First-principles data

r²SCAN gives a Ga atom (bonded to 4 O; 3.51 Å from the defect) at an O vacancy holding two H (charge 0; as two H on metals; the missing O was bonded to 2 Ga and 2 Zn; nearest metals Zn at 1.7 Å, Ga at 2.0 Å, Ga at 2.2 Å, Zn at 2.4 Å and Zn at 3.5 Å) in a-GaZnO (Ga:Zn = 2:1) (remark: not checked against measurements; a learned potential made the glass; with the core hole its sign may differ) an initial-state Ga 1s binding-energy shift (relative to its element's mean in the defect-free film) of 0.22 eV and an initial-state Ga 1s binding-energy shift (relative to the same atom without the defect) of -0.09 eV. r²SCAN gives a Ga atom (bonded to 4 O; 3.20 Å from the defect) at interstitial H (charge -1; as H on metal; nearest metals Zn at 1.7 Å, Zn at 1.7 Å, Ga at 3.1 Å, Ga at 3.2 Å and Ga at 3.4 Å) in a-GaZnO (Ga:Zn = 1:1) (remark: not checked against measurements; a learned potential made the glass; usually not the lowest form at this charge; without the cell's charged background, about 0.2 eV higher per unit of positive charge; with the core hole its sign may differ) an initial-state Ga 1s binding-energy shift (relative to its element's mean in the defect-free film) of -0.14 eV and an initial-state Ga 1s binding-energy shift (relative to the same atom without the defect) of -0.10 eV. r²SCAN predicts that a Ga atom (bonded to 4 O; 3.80 Å from the defect) at an O vacancy (charge 0; the missing O was bonded to 3 Ga; nearest metals Ga at 1.4 Å, Ga at 1.5 Å, Ga at 2.3 Å, Ga at 3.3 Å and Ga at 3.3 Å) in amorphous Ga<sub>2</sub>O<sub>3</sub> (remark: not checked against measurements; a learned potential made the glass; with the core hole its sign may differ) has an initial-state Ga 1s binding-energy shift (relative to its element's mean in the defect-free film) of -0.34 eV and an initial-state Ga 1s binding-energy shift (relative to the same atom without the defect) of -0.11 eV. r²SCAN predicts that a Ga atom (bonded to 4 O; 3.94 Å from the defect) at an O vacancy holding one H (charge -1; as H on metal; the missing O was bonded to 4 Ga; nearest metals Ga at 1.4 Å, Ga at 1.8 Å, Ga at 2.3 Å, Ga at 2.5 Å and Ga at 3.3 Å) in amorphous In-Ga oxide (In:Ga = 1:5) (remark: not checked against measurements; a learned potential made the glass; it may ionize in a larger cell; metals trap two of the electrons, and in HSE06 such forms are almost never as stable as charge +1; without the cell's charged background, about 0.2 eV higher per unit of positive charge; with the core hole its sign may differ) has an initial-state Ga 1s binding-energy shift (relative to its element's mean in the defect-free film) of 0.11 eV and an initial-state Ga 1s binding-energy shift (relative to the same atom without the defect) of -0.09 eV. r²SCAN predicts that a Ga atom (neighbours O at 1.77, 1.83, 1.85 and 2.10 Å; nearest metal Ga at 2.79 Å; 2.94 Å from the defect) at an O vacancy (charge +2; the missing O was bonded to 3 Ga; nearest metals Ga at 2.3 Å, Ga at 2.3 Å, Ga at 2.9 Å, Zn at 3.0 Å and Ga at 3.0 Å) in amorphous indium gallium zinc oxide with an atomic ratio of In:Ga:Zn = 1:4:1 (remark: not checked against measurements; a learned potential made the glass; includes a lasting rearrangement of the glass; without the cell's charged background, about 0.2 eV higher per unit of positive charge; with the core hole its sign may differ) has an initial-state Ga 1s binding-energy shift (relative to its element's mean in the defect-free film) of 0.49 eV and an initial-state Ga 1s binding-energy shift (relative to the same atom without the defect) of 0.72 eV. r²SCAN gives a Ga atom (bonded to 4 O; 2.87 Å from the defect) at interstitial H (charge +1; as a hydroxyl; nearest metals Ga at 2.4 Å, In at 2.6 Å, Zn at 2.7 Å, Ga at 2.9 Å and Zn at 3.4 Å) in InGaZnO<sub>4</sub> (amorphous, low density, 5.24 g/cm³) (remark: not checked against measurements; a learned potential made the glass; without the cell's charged background, about 0.2 eV higher per unit of positive charge; with the core hole its sign may differ) an initial-state Ga 1s binding-energy shift (relative to its element's mean in the defect-free film) of 0.23 eV and an initial-state Ga 1s binding-energy shift (relative to the same atom without the defect) of 0.20 eV. r²SCAN predicts that a Ga atom (bonded to 4 O; 3.70 Å from the defect) at an O vacancy holding one H (charge +1; as H on metal; the missing O was bonded to 1 In and 2 Ga; nearest metals Ga at 1.6 Å, In at 2.1 Å, Ga at 2.1 Å, In at 3.5 Å and Ga at 3.7 Å) in a-InGaO (In:Ga = 1:1) (remark: not checked against measurements; a learned potential made the glass; without the cell's charged background, about 0.2 eV higher per unit of positive charge; with the core hole its sign may differ) has an initial-state Ga 1s binding-energy shift (relative to its element's mean in the defect-free film) of 0.17 eV and an initial-state Ga 1s binding-energy shift (relative to the same atom without the defect) of 0.19 eV. r²SCAN predicts that a Ga atom (neighbours O at 1.85, 1.89, 1.91 and 1.93 Å; nearest metal Ga at 3.05 Å; 3.97 Å from the defect) at an O vacancy (charge +2; the missing O was bonded to 3 Ga; nearest metals Ga at 1.9 Å, Ga at 2.8 Å, Ga at 2.9 Å, Ga at 3.1 Å and Ga at 3.6 Å) in a-GaZnO (Ga:Zn = 5:1) (remark: not checked against measurements; a learned potential made the glass; includes a lasting rearrangement of the glass; without the cell's charged background, about 0.2 eV higher per unit of positive charge; with the core hole its sign may differ) has an initial-state Ga 1s binding-energy shift (relative to its element's mean in the defect-free film) of 0.73 eV and an initial-state Ga 1s binding-energy shift (relative to the same atom without the defect) of 1.03 eV.